We ran r²SCAN+rVV10 on Te in P63mc and found that its average Bader charge of Te is 0.00 e. When PdCrSe4 in C2/m, No. 12 is calculated with r²SCAN+rVV10, the average Bader charge of Pd is 0.30 e, the average Bader charge of Cr is 1.21 e and the average Bader charge of Se is -0.38 e. We ran DFT (r2SCAN) on Hf2NbAu in P4/mmm, No. 123 and found that its average Bader charge of Hf is 1.04 e, its average Bader charge of Nb is -0.50 e and its average Bader charge of Au is -1.59 e. We ran r²SCAN+rVV10 on C14H11EuN2O11 in P-1, No. 2 and found that its average Bader charge of N is -1.31 e, its average Bader charge of H is 0.45 e, its average Bader charge of Eu is 2.22 e, its average Bader charge of C is 0.66 e and its average Bader charge of O is -1.26 e. When GaHf3N2 in P63/mmc is calculated with DFT (r2SCAN), the average Bader charge of Ga is -1.09 e, the average Bader charge of Hf is 1.69 e and the average Bader charge of N is -1.99 e. When La2FeZnN in P4/mmm is calculated with DFT (r2SCAN), the average Bader charge of La is 1.33 e, the average Bader charge of Fe is 0.11 e, the average Bader charge of Zn is -1.12 e and the average Bader charge of N is -1.65 e. We ran r²SCAN+U on RbCoOs2O8 in C2/m, No. 12 and found that its average Bader charge of Rb is 0.91 e, its average Bader charge of Co is 1.50 e, its average Bader charge of Os is 2.48 e and its average Bader charge of O is -0.92 e. When Fr2PtCl6 in Fm-3m, No. 225 is calculated with r²SCAN+rVV10, the average Bader charge of Fr is 0.88 e, the average Bader charge of Pt is 1.08 e and the average Bader charge of Cl is -0.47 e.